Relaxed structures from a DFT study of interstitial O near the interface of SiO2 on 4H-SiC(11-20)

They can include metastable forms and reference structures, such as a clean host or a free molecule. Learned potentials proposed many of the starting structures, and made any amorphous part.

A periodic cell (C80H4O57Si106), relaxed in r2SCAN:
247
Lattice="10.6618 0 0 0 10.0772 0 0.455 0.5969 26.1351" pbc="T T T"
C 8.099 2.116 0.501
Si 2.797 0.167 0.62
C 2.814 2.085 0.582
C 6.416 9.52 0.6
Si 8.115 0.214 0.696
Si 6.325 2.727 0.746
Si 4.569 5.192 0.699
C 4.553 7.083 0.65
C 10.049 7.225 0.72
Si 6.345 7.626 0.652
C 1.082 9.518 0.747
Si 1.012 2.639 0.761
C 0.93 4.535 0.764
C 6.336 4.599 0.791
Si 9.919 5.355 0.764
Si 1.176 7.673 0.871
Si 5.444 0.152 2.146
Si 9.015 2.731 2.118
Si 0.121 0.174 2.213
C 5.457 2.04 2.234
Si 3.693 2.673 2.174
C 3.682 4.556 2.218
C 9.024 4.623 2.246
C 7.269 7.108 2.206
Si 3.716 7.715 2.24
Si 9.045 7.772 2.217
C 3.671 9.62 2.187
C 9.009 9.659 2.211
C 0.113 2.058 2.25
Si 1.909 5.165 2.273
Si 7.246 5.225 2.286
C 1.98 7.035 2.356
Si 2.796 0.168 3.74
Si 8.123 0.195 3.742
C 2.789 2.06 3.726
C 8.129 2.088 3.699
Si 6.376 7.733 3.749
C 6.353 9.616 3.707
Si 1.008 2.681 3.782
Si 6.347 2.682 3.759
C 1.013 4.562 3.802
C 6.345 4.572 3.787
Si 4.574 5.2 3.76
Si 9.907 5.213 3.787
C 4.608 7.1 3.763
C 9.912 7.115 3.766
Si 1.032 7.72 3.81
C 1.023 9.61 3.752
Si 0.13 0.167 5.299
Si 5.46 0.166 5.268
C 0.125 2.058 5.313
C 5.459 2.058 5.287
Si 3.681 2.681 5.278
Si 9.014 2.692 5.273
C 3.682 4.572 5.29
C 9.015 4.579 5.31
Si 1.908 5.201 5.325
Si 7.239 5.207 5.31
C 1.916 7.098 5.336
C 7.249 7.103 5.292
Si 3.694 7.723 5.298
Si 9.019 7.733 5.301
C 3.684 9.612 5.284
C 9.01 9.623 5.283
Si 2.794 0.165 6.833
Si 8.124 0.169 6.825
C 2.791 2.058 6.822
C 8.124 2.063 6.814
Si 6.345 2.682 6.823
C 6.348 4.572 6.832
Si 4.573 5.201 6.823
Si 9.905 5.206 6.845
C 4.577 7.098 6.831
C 9.907 7.103 6.84
Si 6.353 7.725 6.826
C 1.016 9.613 6.842
C 6.347 9.611 6.813
Si 1.015 2.683 6.853
C 1.017 4.572 6.859
Si 1.021 7.725 6.86
C 3.682 4.568 8.346
C 5.458 2.054 8.35
C 10.789 2.063 8.398
Si 3.681 2.676 8.365
Si 9.012 2.684 8.364
C 9.016 4.573 8.373
Si 1.91 5.203 8.394
Si 7.239 5.201 8.362
C 1.908 7.1 8.396
C 7.239 7.097 8.361
Si 3.683 7.725 8.368
Si 9.014 7.724 8.376
C 3.679 9.61 8.378
C 9.011 9.612 8.366
Si 5.459 10.239 8.361
Si 10.788 10.246 8.387
C 2.783 2.042 9.906
C 8.128 2.058 9.898
Si 1.02 2.687 9.948
Si 6.341 2.674 9.892
C 1.021 4.576 9.941
C 6.348 4.565 9.882
Si 4.567 5.199 9.871
Si 9.913 5.2 9.908
C 4.569 7.099 9.899
C 9.906 7.095 9.916
Si 1.011 7.728 9.928
Si 6.351 7.72 9.897
C 1.009 9.617 9.934
C 6.342 9.606 9.902
Si 2.787 10.234 9.931
Si 8.122 10.239 9.906
C 5.445 2.05 11.406
Si 3.668 2.665 11.435
Si 9.027 2.673 11.439
C 3.649 4.545 11.351
C 9.04 4.565 11.437
Si 7.265 5.177 11.4
C 7.258 7.071 11.42
Si 3.665 7.706 11.434
C 9.018 9.607 11.441
Si 5.439 10.241 11.449
C 10.811 2.088 11.522
Si 1.894 5.214 11.495
C 1.886 7.111 11.477
Si 9.024 7.725 11.452
C 3.661 9.616 11.503
Si 10.793 10.269 11.482
C 8.108 2.003 12.926
C 6.393 4.512 12.893
Si 4.612 5.008 12.857
C 4.592 6.946 12.904
Si 6.335 7.678 12.92
C 6.322 9.545 12.949
Si 6.344 2.61 12.985
Si 9.871 5.221 12.997
C 9.897 7.113 13.035
Si 1.017 7.784 13.017
C 1 9.668 13.043
Si 8.077 10.196 12.963
C 2.803 2.153 13.08
Si 1.017 2.742 13.121
C 1.026 4.646 13.114
Si 2.805 10.304 13.093
Si 3.723 3.275 14.334
Si 3.758 7.631 14.342
Si 8.876 2.682 14.448
Si 7.12 5.2 14.434
C 5.657 1.851 14.476
C 8.876 4.578 14.493
C 7.158 7.076 14.487
Si 8.909 7.698 14.532
C 3.746 9.465 14.541
C 8.947 9.546 14.483
Si 5.507 10.164 14.535
Si 10.659 10.234 14.541
C 10.66 2.061 14.613
C 1.978 7.246 14.557
Si 1.693 5.423 14.752
O 4.724 2.502 15.363
H 8.434 9.954 15.362
C 3.063 4.495 15.552
O 6.095 4.846 15.697
O 4.68 6.993 15.78
O 0.599 5.243 15.913
O 9.405 6.965 15.947
O 6.104 9.317 15.863
O 3.115 9.412 15.885
O 0.566 9.521 15.906
O 8.398 2.261 15.982
O 10.939 2.514 16.012
Si 9.673 5.348 15.985
Si 6.305 7.732 15.985
Si 1.766 8.443 15.998
Si 4.604 5.267 16.188
H 2.592 4.044 16.434
Si 9.591 2.801 16.958
O 9.321 4.402 17.267
O 1.664 7.588 17.358
O 6.878 7.361 17.458
O 4.509 5.239 17.775
O 9.669 2.058 18.358
Si 7.156 8.073 18.921
O 8.614 8.802 18.939
Si 1.763 7.769 18.959
O 3.989 2.925 19.083
Si 4.625 4.403 19.139
O 5.88 9.052 19.124
O 3.329 8.086 19.207
O 0.635 8.861 19.365
O 6.182 4.291 19.48
O 3.791 10.512 19.576
O 1.497 6.43 19.837
Si 4.431 9.075 19.842
Si 9.338 2.074 19.934
Si 9.829 9.151 19.985
Si 3.366 1.859 20.124
O 1.773 2.101 20.201
O 7.799 2.417 20.238
O 3.829 5.231 20.248
O 7.177 7.067 20.171
O 9.707 0.606 20.444
O 10.19 3.16 20.761
Si 6.969 3.69 20.756
Si 2.463 5.719 20.938
Si 1.021 2.987 21.331
O 7.825 4.898 21.378
O 9.698 8.348 21.371
O 4.605 8.68 21.399
O 1.66 4.458 21.526
Si 7.177 6.354 21.627
O 3.811 1.953 21.671
O 5.949 3.293 21.914
O 2.976 6.712 22.114
O 5.647 6.376 22.179
Si 4.419 7.416 22.4
Si 5.029 2.232 22.675
O 1.062 2.259 22.789
O 8.086 7.021 22.78
Si 8.985 8.358 22.817
O 5.866 0.898 22.973
O 7.998 9.599 23.099
Si 7.173 0.656 23.904
O 8.045 2.027 23.911
O 4.465 7.953 23.915
O 10.145 8.296 23.947
O 4.491 2.854 24.048
O 10.04 3.733 24.012
Si 0.863 3.11 24.156
O 2.213 4.021 24.343
O 7.597 4.562 24.415
Si 8.638 3.295 24.726
Si 3.625 3.663 25.125
Si 3.975 8.373 25.382
Si 10.306 8.986 25.394
O 6.47 10.454 25.363
O 4.319 5.091 25.511
Si 7.774 5.795 25.486
O 7.458 7.421 25.458
O 0.972 9.96 25.517
O 3.873 10.009 25.482
O 9.149 10.118 25.508
O 0.754 2.447 25.633
H 6.013 2.885 25.716
O 9.386 5.644 25.654
O 2.485 7.754 25.687
H 1.913 5.526 26.029

A periodic cell (C160H8O115Si212, charge +2), relaxed in HSE06:
495
Lattice="10.6618 10.0772 0 -10.6618 10.0772 0 0.455 0.5969 26.1351" pbc="T T T"
C -2.562 12.188 0.538
C 8.106 12.194 0.544
C -4.25 9.517 0.618
C 6.418 9.52 0.619
Si -7.867 10.233 0.643
Si 2.797 10.237 0.636
C -7.848 12.153 0.617
C 2.825 12.157 0.596
Si 4.572 5.186 0.728
C -6.111 7.078 0.666
C 4.554 7.076 0.673
Si -4.319 7.619 0.675
Si 6.346 7.62 0.674
Si -2.549 10.285 0.724
Si 8.118 10.289 0.729
Si 4.572 15.267 0.731
C -0.611 17.299 0.749
Si 1.015 2.636 0.79
C 0.932 4.531 0.799
C -4.325 4.597 0.834
Si -0.739 5.352 0.803
C -0.61 7.22 0.75
C -9.585 9.515 0.768
C 1.078 9.514 0.76
Si 1.023 12.714 0.773
Si -4.335 12.802 0.779
Si 6.332 12.804 0.78
C 0.936 14.61 0.789
C -4.326 14.671 0.831
Si -0.738 15.431 0.794
Si 1.178 7.67 0.898
Si 1.175 17.748 0.902
Si -1.642 12.804 2.139
Si 0.124 0.171 2.237
Si -1.644 2.729 2.151
C 3.682 4.549 2.246
C -3.39 7.107 2.233
C 7.274 7.106 2.23
Si -1.614 7.77 2.24
C -6.99 9.615 2.21
C 3.674 9.617 2.204
C -1.649 9.656 2.237
C 9.014 9.657 2.243
Si -5.216 10.223 2.165
Si 0.124 10.248 2.228
Si 5.449 10.225 2.163
Si -6.968 12.743 2.2
Si 3.699 12.746 2.189
C 3.686 14.629 2.25
Si -1.614 17.848 2.239
C 0.114 2.054 2.281
C -1.636 4.619 2.284
Si -3.412 5.224 2.32
Si 1.911 5.161 2.3
Si -6.942 7.712 2.256
Si 3.72 7.712 2.255
C -5.205 12.111 2.265
C 0.118 12.131 2.265
C 5.461 12.113 2.266
C -1.634 14.696 2.274
Si 1.914 15.238 2.294
Si -3.41 15.3 2.313
C 1.985 7.031 2.383
C 1.985 17.108 2.383
C -4.306 9.614 3.729
C 6.357 9.615 3.729
Si 2.8 10.245 3.748
C 2.794 12.136 3.744
C -2.53 12.163 3.722
C 8.132 12.164 3.733
Si 1.01 2.678 3.805
C -4.313 4.57 3.822
C 1.014 4.559 3.831
Si -0.752 5.212 3.815
Si 4.577 5.198 3.774
C -6.048 7.098 3.782
C -0.745 7.113 3.791
C 4.614 7.097 3.778
Si -4.282 7.731 3.768
Si 1.035 7.718 3.826
Si 6.381 7.732 3.764
C -9.635 9.608 3.777
C 1.027 9.608 3.768
Si -7.863 10.242 3.757
Si -2.537 10.271 3.76
Si 8.126 10.272 3.765
C -7.872 12.133 3.755
Si -4.313 12.757 3.78
Si 1.013 12.756 3.792
Si 6.35 12.758 3.786
C -4.314 14.646 3.812
C 1.018 14.637 3.823
Si -0.748 15.29 3.804
Si 4.58 15.276 3.784
C -0.743 17.19 3.788
Si 1.037 17.796 3.828
Si 0.132 0.167 5.314
C 0.127 2.057 5.341
Si -1.646 2.692 5.297
C -1.644 4.578 5.341
C 3.683 4.569 5.304
Si -3.418 5.206 5.336
Si 1.911 5.201 5.341
C -3.407 7.102 5.314
C 7.258 7.103 5.308
Si -6.961 7.722 5.31
Si -1.638 7.731 5.317
Si 3.699 7.724 5.299
C -6.974 9.611 5.303
C -1.648 9.622 5.301
C 3.689 9.612 5.292
C 9.014 9.624 5.307
Si -5.2 10.241 5.281
Si 0.132 10.243 5.304
Si 5.464 10.244 5.28
C -5.202 12.133 5.314
C 0.128 12.133 5.326
C 5.463 12.135 5.32
Si -6.98 12.757 5.296
Si -1.644 12.769 5.283
Si 3.686 12.76 5.289
C 3.69 14.65 5.321
C -1.641 14.655 5.327
Si -3.415 15.284 5.32
Si 1.918 15.279 5.335
Si -1.635 17.811 5.313
C 1.923 7.096 5.354
C 1.925 17.175 5.354
Si 4.579 5.203 6.816
C -6.076 7.1 6.848
C 4.588 7.098 6.831
Si -4.303 7.724 6.838
Si 6.362 7.728 6.829
C -4.311 9.613 6.831
C 1.022 9.613 6.849
C 6.354 9.614 6.831
Si -7.866 10.241 6.841
Si -2.535 10.246 6.831
Si 2.798 10.245 6.826
Si 8.129 10.249 6.84
C -2.537 12.141 6.831
C 2.796 12.138 6.832
C 8.128 12.142 6.847
Si -4.313 12.762 6.837
C -4.308 14.651 6.847
Si -0.743 15.286 6.846
Si 1.015 2.684 6.871
C -4.307 4.572 6.868
C 1.018 4.572 6.883
Si -0.754 5.206 6.865
C -0.747 7.102 6.859
Si 1.028 7.724 6.866
C -9.642 9.615 6.861
C -7.871 12.134 6.85
Si 1.021 12.762 6.854
Si 6.351 12.761 6.851
C 1.028 14.65 6.869
Si 4.582 15.282 6.85
C -0.743 17.182 6.852
Si 1.031 17.804 6.868
C 3.683 4.566 8.339
Si 3.694 7.728 8.348
C 0.129 2.066 8.426
Si -1.648 2.688 8.389
C -1.642 4.574 8.404
Si -3.419 5.201 8.391
Si 1.91 5.205 8.406
C -3.414 7.097 8.378
C 1.921 7.099 8.404
C 7.258 7.103 8.367
Si -6.969 7.725 8.375
Si -1.639 7.722 8.384
C -6.98 9.616 8.392
C -1.647 9.612 8.374
C 3.687 9.612 8.369
C 9.018 9.619 8.386
Si -5.203 10.24 8.365
Si 0.129 10.244 8.379
Si 5.463 10.244 8.366
C -5.208 12.136 8.382
C 0.127 12.138 8.401
C 5.461 12.135 8.393
Si -6.984 12.758 8.38
Si -1.644 12.765 8.363
Si 3.684 12.761 8.366
C 3.694 14.65 8.388
C -1.632 14.654 8.377
Si -3.403 15.287 8.353
Si 1.924 15.283 8.393
C 1.921 17.18 8.404
Si -1.631 17.808 8.376
Si 0.131 20.327 8.396
Si 4.587 5.208 9.816
C -4.312 4.564 9.929
Si -0.751 5.2 9.932
C -6.082 7.102 9.912
C -0.74 7.094 9.927
C 4.597 7.099 9.869
Si -4.302 7.715 9.9
Si 1.027 7.723 9.925
Si 6.375 7.732 9.889
C -9.647 9.625 9.947
C -4.316 9.609 9.909
C 1.016 9.613 9.925
C 6.352 9.615 9.915
Si -7.874 10.245 9.93
Si -2.538 10.238 9.898
Si 2.788 10.242 9.896
Si 8.132 10.247 9.918
C -2.54 12.137 9.908
C 2.786 12.129 9.895
C 8.126 12.14 9.936
Si -4.31 12.768 9.89
Si 1.019 12.763 9.935
Si 6.341 12.754 9.931
C -4.291 14.658 9.887
C 1.041 14.651 9.931
Si -0.717 15.287 9.889
Si 4.574 15.276 9.925
C -0.733 17.182 9.914
Si 1.033 17.81 9.928
Si 1.011 2.694 9.968
C 1.027 4.578 9.975
C -7.878 12.136 9.951
C 3.697 4.574 11.327
C -3.385 7.071 11.421
C 7.3 7.109 11.423
Si -6.979 7.722 11.435
Si 3.692 7.73 11.372
C -1.645 9.603 11.431
C 3.673 9.601 11.442
Si -5.22 10.233 11.432
Si 5.442 10.242 11.44
C -5.225 12.132 11.445
Si 3.654 12.74 11.427
Si -1.633 12.762 11.42
C -1.582 14.649 11.417
Si -3.322 15.294 11.366
Si -1.593 17.819 11.447
C 0.133 2.088 11.549
Si -1.657 2.683 11.475
C -1.63 4.568 11.477
Si -3.418 5.179 11.45
Si 1.924 5.22 11.51
C 1.923 7.106 11.474
Si -1.62 7.714 11.454
C -6.994 9.637 11.491
C 9.023 9.626 11.464
Si 0.125 10.245 11.457
C 0.12 12.144 11.504
C 5.431 12.126 11.473
Si -6.99 12.781 11.464
C 3.67 14.624 11.456
Si 1.913 15.285 11.473
C 1.914 17.187 11.471
Si 0.14 20.343 11.492
Si 4.772 5.226 12.636
C 4.673 7.046 12.823
C -6.039 7.019 12.891
Si -4.299 7.682 12.905
Si 6.4 7.743 12.928
C -4.321 9.565 12.93
Si -2.556 10.2 12.944
C 2.722 12.082 12.915
Si -4.26 12.783 12.883
C -4.195 14.646 12.87
Si -0.753 5.224 13.011
C -0.739 7.104 13.034
Si 1.038 7.729 13.013
C 0.985 9.601 13.008
C 6.313 9.616 12.987
C -9.635 9.661 13.047
Si 2.751 10.201 12.977
Si 8.091 10.22 12.988
C -2.559 12.1 12.952
C 8.065 12.111 12.995
Si 6.302 12.733 13.025
C 6.326 14.615 12.988
Si 4.557 15.212 12.991
Si -0.728 15.305 12.961
C -0.713 17.193 13.009
Si 1.077 17.842 13.024
Si 0.99 2.741 13.12
C 1.071 4.633 13.148
Si -7.854 10.293 13.064
C -7.865 12.238 13.133
Si 1.005 12.789 13.064
C 1.062 14.692 13.054
O 4.097 4.566 13.932
Si 3.793 7.591 14.3
Si -3.459 5.274 14.443
Si -6.802 7.656 14.401
Si 3.544 12.65 14.437
Si -1.7 12.793 14.417
Si -1.741 2.72 14.454
C -1.731 4.601 14.484
C -3.468 7.126 14.457
C 7.218 7.097 14.51
Si -1.733 7.713 14.522
C 3.715 9.429 14.478
C -6.887 9.533 14.515
C 8.972 9.533 14.485
C -1.696 9.561 14.456
Si 0.023 10.201 14.506
Si 10.683 10.228 14.542
C -5.045 11.898 14.456
Si -7.213 13.286 14.548
C -1.684 14.67 14.469
Si -3.47 15.301 14.464
C 2.075 17.3 14.546
Si -1.658 17.75 14.529
C 0.013 2.061 14.625
C 2.033 7.178 14.557
Si -5.08 9.999 14.551
Si 5.422 10.178 14.556
C 0.032 12.1 14.595
C 5.33 12.08 14.567
C 3.693 14.553 14.588
Si 1.968 15.401 14.603
Si 1.719 5.37 14.845
O -5.939 12.366 15.221
H 8.479 9.919 15.386
H -2.189 9.957 15.351
H 2.849 12.135 15.635
O 4.711 6.944 15.719
O -4.545 14.847 15.665
O -4.285 5.011 15.829
O -5.938 7.232 15.752
O 6.071 9.35 15.84
O 3.108 9.405 15.805
O -7.564 9.521 15.791
O 0.916 15.133 15.812
C 2.961 4.345 15.888
O -1.261 6.989 15.943
O -4.395 9.349 15.863
O 0.576 9.459 15.853
O -2.283 12.409 15.922
O 5.456 12.745 15.851
Si -0.689 15.371 15.907
O -1.005 16.979 15.857
O 0.587 19.573 15.883
O 0.262 2.536 15.996
O 0.586 5.288 15.963
Si -0.999 5.378 16.003
Si -4.375 7.694 16.002
Si 6.321 7.757 15.982
Si 1.79 8.405 15.984
O 8.397 12.353 15.958
O 0.262 12.499 15.991
Si 4.953 14.328 15.99
Si 1.812 18.517 15.972
Si 4.624 5.217 16.198
H 2.462 4.046 16.803
Si -1.062 12.869 16.935
Si -1.086 2.819 16.959
O -1.131 14.488 17.198
O -1.365 4.413 17.257
O 6.9 7.413 17.438
O 1.698 7.588 17.356
O 4.346 14.643 17.43
O 1.706 17.724 17.354
O -3.749 7.388 17.462
O 4.672 5.278 17.785
O -0.98 2.078 18.348
O -1.114 12.139 18.329
Si -3.491 8.08 18.928
Si 7.135 8.087 18.938
Si 1.757 7.745 18.97
O -2.049 8.839 18.96
O 8.577 8.821 18.962
O -6.797 13.089 19.028
Si 4.556 14.36 19.003
Si 1.721 17.936 18.957
O -4.79 9.023 19.135
O 5.841 9.037 19.117
O 3.328 8.019 19.22
Si -6.032 14.502 19.154
O -7.402 8.223 19.252
O 4.043 12.887 19.325
O 0.574 19.02 19.311
O 0.626 8.83 19.354
O 6.117 14.434 19.378
O 3.718 10.424 19.628
O -6.739 10.61 19.575
O -4.512 14.251 19.553
O 1.48 6.409 19.843
O 1.415 16.605 19.823
Si -1.353 2.118 19.923
Si 4.41 9.016 19.87
Si -6.225 9.127 19.866
Si -1.323 12.164 19.932
O 3.732 15.433 19.852
Si -0.824 9.167 19.996
Si -0.868 19.274 19.994
Si -7.282 11.99 20.123
O 7.769 12.571 20.142
O 3.847 5.296 20.227
O -3.435 7.068 20.166
O 7.138 7.056 20.159
O 1.778 2.035 20.256
Si 3.331 11.816 20.268
O 1.749 12.092 20.252
O -2.844 12.476 20.326
O -0.893 10.711 20.415
O 9.624 10.723 20.442
O -0.445 13.285 20.678
Si 6.867 13.793 20.665
O -0.463 3.164 20.757
Si -3.67 13.753 20.836
Si 2.473 15.824 20.779
Si 2.466 5.713 20.939
Si 1.021 2.967 21.346
Si 1.025 13.087 21.298
O -2.938 4.871 21.373
O -0.955 8.4 21.398
O 4.614 8.631 21.418
O -6.074 8.731 21.422
O 1.759 14.519 21.382
O -2.815 15.004 21.357
O -0.944 18.481 21.386
O 1.699 4.423 21.497
Si -3.486 6.362 21.618
O -6.774 12.159 21.638
Si -3.484 16.444 21.63
O 3.737 11.833 21.824
O 5.799 13.316 21.751
O 3.028 16.745 21.988
O 2.973 6.684 22.133
O -4.614 13.403 22.066
O -5.012 6.421 22.155
O 5.66 6.361 22.207
Si -6.256 7.432 22.378
Si 4.418 7.382 22.43
Si -5.604 12.337 22.719
Si 5.01 12.285 22.689
O 1.053 2.276 22.818
O -2.552 7.009 22.761
Si -1.678 8.361 22.837
O 1.027 12.421 22.778
O -2.568 17.133 22.757
Si -1.661 18.46 22.83
O -4.797 10.983 23.012
O 5.919 11.013 23.014
O -2.68 9.584 23.141
O 8.021 9.617 23.139
O -6.272 7.924 23.91
O 4.449 7.927 23.939
Si -3.49 10.73 23.94
Si 7.208 10.752 23.95
O -0.527 8.294 23.975
O -2.605 12.091 23.965
O 8.086 12.112 23.965
O 4.533 12.99 24.046
O -0.512 18.378 23.971
O -0.61 3.756 24.06
O -6.194 12.907 24.09
O -0.631 13.827 24.063
Si 0.866 3.122 24.189
Si 0.86 13.219 24.173
O 2.214 4.027 24.383
O 2.223 14.107 24.362
O -3.06 4.559 24.463
O -3.065 14.632 24.464
Si -2.004 3.309 24.776
Si -2.024 13.368 24.77
Si 3.638 13.748 25.136
Si 3.622 3.658 25.162
Si -6.705 8.358 25.392
Si 3.97 8.361 25.404
Si -0.358 8.979 25.42
O -4.189 10.452 25.401
O 6.491 10.468 25.402
Si -0.354 19.06 25.42
O 4.325 5.078 25.547
Si -2.886 5.789 25.531
O -3.205 7.408 25.49
O 7.455 7.406 25.489
O -6.796 9.992 25.509
O 3.877 9.995 25.506
O -1.514 10.106 25.545
O 9.151 10.111 25.547
Si -2.886 15.864 25.528
O 0.967 9.953 25.554
O 0.77 12.53 25.64
O 4.32 15.17 25.55
O 0.969 20.034 25.561
O 0.76 2.449 25.661
O -1.278 5.634 25.704
O 2.483 7.748 25.719
H -4.652 12.961 25.749
O -1.278 15.719 25.696
O 2.474 17.823 25.721
H 6.014 12.964 25.75
H 1.911 5.524 26.062
H 1.916 15.606 26.054
